According to HSE, a Te-for-O substitution in zincite (ZnO) (charge +1, spin 1/2, about C1 symmetry, nucleus: Zn with 3 O at 1.94 to 1.95 Å and 1 Te at 2.64 Å, 2.64 Å from the atom with the most spin) (remark: the isotropic part lacks core polarization) has an a$_{iso}$(⁶⁷Zn) of -34.0 MHz and a ⁶⁷Zn dipolar hyperfine coupling T (A∥ = a$_{iso}$ + 2T) of 6.25 MHz.